Task: estimate the DFT-r2SCAN result for tetragonal Ba₃HfO₅ [P4/nmm, no. 129].
Answer: density 5.84 g/cc, formation energy ΔEcp relative to the most competing phases 136 meV atom⁻¹ and cohesive energy (E_coh) 6.10 eV/atom

Q: What does r²SCAN+rVV10 give for Bi2WO7 [C2]?
A: The density is 8.44 g/cc, the formation energy ΔEcp relative to the most competing phases is 47 meV atom⁻¹ and the cohesive energy (E_coh) is 5.01 eV/atom.

Task: estimate the DFT-r2SCAN result for trigonal YAg₂ScO₄ [P3̄m1, no. 164].
Answer: density 5.67 g/cc, formation energy ΔEcp relative to the most competing phases 41 meV atom⁻¹ and cohesive energy (E_coh) 5.61 eV/atom

Task: estimate the DFT-r2SCAN result for hexagonal CsAg₃F₉ [P6/mmm, no. 191].
Answer: density 4.64 g/cc, formation energy ΔEcp relative to the most competing phases 24 meV atom⁻¹, cohesive energy (E_coh) 2.85 eV/atom and DOS at EF 0.15 per eV per atom

Task: estimate the r²SCAN+rVV10 result for orthorhombic YSbSe₄ [Pmn2₁, no. 31].
Answer: density 5.37 g/cc, formation energy ΔEcp relative to the most competing phases 10 meV atom⁻¹ and cohesive energy (E_coh) 4.03 eV/atom

Q: What does DFT-r2SCAN give for BaAuInO4 [C2/c]?
A: The density is 7.85 g/cc, the formation energy ΔEcp relative to the most competing phases is 63 meV atom⁻¹ and the cohesive energy (E_coh) is 4.38 eV/atom.

Q: What does r²SCAN+rVV10 give for cubic AlN [F4̄3m, no. 216]?
A: The density is 3.27 g/cc, the formation energy ΔEcp relative to the most competing phases is 25 meV atom⁻¹ and the cohesive energy (E_coh) is 5.92 eV/atom.
When AlN (P63mc) is measured, the density is 3.23 g/cm³ (typical polycrystalline ceramic). When AlN (wurtzite, P63mc) is measured, the cohesive energy is 5.81 eV per atom.

Task: estimate the r²SCAN+rVV10 result for Pd5Te4 [P2/c].
Answer: density 8.62 g/cc, formation energy ΔEcp relative to the most competing phases 166 meV atom⁻¹, cohesive energy (E_coh) 3.80 eV/atom and DOS at EF 0.48 per eV per atom